First-principles data

PdMoV2 in #129
functional: DFT (PBEsol)
frequency of the lowest Γ-point optical mode (negative values denote imaginary frequencies): 53.65 1/cm
phonon-limited basal-plane resistivity at 300 K: 18.79 uOhm cm
phonon contribution to the c-axis resistivity at 300 K: 33.77 uOhm cm
λe-ph: 0.436
electronic mean free path at T = 300 K: 6.361 nm

MgOCl in #12
functional: MACE-MPA-0+D3(BJ) (machine-learned potential)
frequency of the lowest Γ-point optical mode (negative values denote imaginary frequencies): 54.73 1/cm

ZrHfSbP in #160
functional: PET-OMat-S (machine-learned potential)
frequency of the lowest Γ-point optical mode (negative values denote imaginary frequencies): 127.1 1/cm

Zn3CaSeTe3 in #160
functional: DFT (PBEsol)
frequency of the lowest Γ-point optical mode (negative values denote imaginary frequencies): 18.07 1/cm